DFT results

Formula & Symmetry & System & Method & Remark & Highest-frequency Γ mode without LO–TO splitting [cm^-1] & measured \\
\hline
LiCa2AgBr6 & R3 & +4.5% uniaxial strain along [1-100] & DFT (r2SCAN) & without LO-TO splitting & 227 & - \\
In2GaAsPSb & Cm & +2.25% shear strain between [100] and [010] & DFT-PBEsol & without LO-TO splitting & 336 & - \\
orthorhombic HfTaNbC₂ & Imm2, #44 & (001) biaxial strain, ε = +2% & MACE-MPA-0 (machine-learned potential) & without LO-TO splitting & 627 & - \\
pyrite-type stannic oxide & - & - & PET-MAD-S 1.6 (machine-learned potential) & without LO-TO splitting & 662 & SnO2 (rutile, P42/mnm): highest zone-centre phonon = 776 cm⁻¹ (single crystal, B2g, Raman) \\
rhombohedral Mg₂Cu₃Si & R3̄m, #166 & - & MACE-MPA-0 (machine-learned potential) & without LO-TO splitting & 375 & - \\
monoclinic RbNaTeBr₄Cl₂ & C2, #5 & - & hybrid DFT (HSE06) & without LO-TO splitting & 254 & - \\
orthorhombic Ti₂TaPd₃Ge₃ & Amm2, #38 & - & PET-OMAD-S (machine-learned potential) & without LO-TO splitting & 267 & - \\
Ti3Pd5 & P4/mmm & - & DFT-PBEsol & without LO-TO splitting & 267 & - \\